1. BaPdSn (space group P213), (001) surface, 10.6 Å film: r2SCAN (remark: doubtful: it includes the strain energy of another functional's geometry) surface energy σ 0.79 J/m^2
2. orthorhombic CrGa2Sb2 (space group No. 72), (010)-oriented surface, slab thickness = 5.8 Å: HSE06 (remark: doubtful) work function 4.46 eV
3. cubic calcium fluoride hydride (space group No. 216): LDA median energy of optical excitations 8.558 eV, E_mix (ref. CaF2 and CaH2, both Fm-3m) 8.559 meV per atom
4. cubic V12IrRh3 (space group No. 202): mBEEF computed electronic band gap 0.00 eV
5. monoclinic Pb4SnS5 (space group No. 12), (010)-oriented surface, slab thickness = 8.3 Å: r2SCAN average nearest-neighbor distance 2.696 Å, slab thickness between the outermost nuclei 6.644 Å, min. internuclear distance 2.599 Å
6. monoclinic Sr2CaSnTe4 (space group No. 10): HSE06 a 8.023 Å, lattice constant b 4.626 Å, c-axis lattice parameter 8.034 Å, mass per unit volume 4.986 g cm⁻³, average nearest-neighbor distance 3.248 Å, avg. distance from Sn to its 6 NNs 3.224 Å
7. orthorhombic Cu4TeSe5 (space group No. 59), Bi on the Se site (Bi_Se) (next to 4 Cu), 1 out of 20: HSE06 density of electronic states g(E) within roughly 0.4 eV on either side of the Fermi level 0.438 states/eV per atom
8. tetragonal In2SbSe (space group No. 123), Bi on the In site (Bi_In) (next to 2 Sb and 4 Se), 1 out of 16: PBEsol density of electronic states g(E) within roughly 0.4 eV on either side of the Fermi level 0.336 states/eV per atom